Computed values

Within GGA-PBE, orthorhombic B8 La1 Y1 (No. 65) is found to have a ΔHf of -0.58 eV atom⁻¹.